Within PET-MAD-S 1.6+D3(BJ) (machine-learned potential), KNaLiVSe4 (I-4) (remark: doubtful: the cell and its end members may not have kept one structure) is found to have a mixing enthalpy with respect to I-42m KNa2VSe4 and I-42m KLi2VSe4 of -6.921 meV per atom.